Calculated properties

C5H16N2O10P2 [P-1] (at 1 GPa) was studied in optPBE-vdW (remark: doubtful: the cell isn't fully relaxed), where its orientationally averaged effective hole mass (harmonic average) equals 7.910 m0.
Cs2ScAlF4Cl4 [I4/mmm] was studied in DFT (PBEsol), where its orientationally averaged effective hole mass (harmonic average) equals 1.387 m0.
Within LDA+U, monoclinic Cs2UO2Cl4 [C2/m] (+2.25% biaxial strain parallel to (001), zero out-of-plane strain) (remark: doubtful) is found to have an orientationally averaged effective hole mass (harmonic average) of 4.055 m0.
Within revTPSS, Rb2PbSe2O8 [R-3m] is found to have an orientationally averaged effective hole mass (harmonic average) of 2.776 m0.
Within rev-vdW-DF2, tetragonal Zr4O4TeS3 [I4mm] is found to have an orientationally averaged effective hole mass (harmonic average) of 0.539 m0 and a median optical excitation energy of 4.371 eV.
orthorhombic Ag3NbSeTe3 [Ima2] (Cm atomic arrangement with 42% mixed pairs) was studied in HLE16, where its orientationally averaged effective hole mass (harmonic average) equals 0.833 m0.
Within rVV10, rhombohedral C3H12AlN [R3m] (remark: doubtful) is found to have an orientationally averaged effective hole mass (harmonic average) of 3.197 m0.
orthorhombic Cu2BiScSe4 [Amm2] was studied in r2SCAN meta-GGA, where its orientationally averaged effective hole mass (harmonic average) equals 0.726 m0 and its median optical excitation energy equals 3.154 eV.
triclinic BiSe2 [P-1] (external pressure of 4 GPa) was studied in r2SCAN+D3(BJ), where its orientationally averaged effective hole mass (harmonic average) equals 0.235 m0.
LuZnSbO [P4/nmm] was studied in r2SCAN meta-GGA, where its orientationally averaged effective hole mass (harmonic average) equals 0.297 m0.
tetragonal Zn2SnSiP4 [I-4] was studied in r2SCAN+rVV10, where its orientationally averaged effective hole mass (harmonic average) equals 0.252 m0.
rhombohedral Al6MoO12 [R-3] was studied in DFT (PBEsol) (remark: doubtful), where its orientationally averaged effective hole mass (harmonic average) equals 0.989 m0.
BaAg2SnSe3Te [P1] was studied in MS-B86bl, where its orientationally averaged effective hole mass (harmonic average) equals 0.420 m0 and its median optical excitation energy equals 4.208 eV.
Within AK13, triclinic C6H6AlIO2 [P-1] (external pressure of 0.5 GPa) (remark: doubtful) is found to have an orientationally averaged effective hole mass (harmonic average) of 4.479 m0.
orthorhombic SrHgGeSe4 [Ama2] (external pressure of 3 GPa) was studied in DFT (PBEsol), where its orientationally averaged effective hole mass (harmonic average) equals 0.478 m0.
triclinic CuAg3Hg2Si2S8 [P1] (external pressure of 1 GPa) was studied in BEEF-vdW, where its orientationally averaged effective hole mass (harmonic average) equals 0.723 m0.
Within r2SCAN meta-GGA, monoclinic ordered GaP0.6As0.4 [C2] (biaxial ε∥ = -3%, (010) plane) is found to have an orientationally averaged effective hole mass (harmonic average) of 0.198 m0, a strain energy of 17.90 meV per atom and a half-trace of the in-plane stress tensor (compression negative) of -4.626 GPa.
Within r2SCAN meta-GGA, hexagonal Hg2NCl [P63/mmc] is found to have an orientationally averaged effective hole mass (harmonic average) of 1.001 m0.
Within SCAN, cubic MgTiIrGa [F-43m] is found to have an orientationally averaged effective hole mass (harmonic average) of 0.671 m0.
HAlSO5 [C2/c] was studied in PBEsol+D3(BJ), where its orientationally averaged effective hole mass (harmonic average) equals 2.232 m0.
Within r2SCAN+D3(BJ), rhombohedral In3Al2P4Sb [R3m] is found to have an orientationally averaged effective hole mass (harmonic average) of 0.267 m0.
Within r2SCAN meta-GGA, orthorhombic SrYAgSe3 [Cmcm] (biaxial ε∥ = +0.5%, (100) plane) is found to have an orientationally averaged effective hole mass (harmonic average) of 0.480 m0, a strain energy of 0.324 meV per atom and a half-trace of the in-plane stress tensor (compression negative) of 0.451 GPa.
ZnCd4S3Se2 [R3m] was studied in optB88-vdW, where its orientationally averaged effective hole mass (harmonic average) equals 0.312 m0.
Within mBJ, CO2-III [Cmce] (external pressure of 2 GPa) is found to have an orientationally averaged effective hole mass (harmonic average) of 3.323 m0.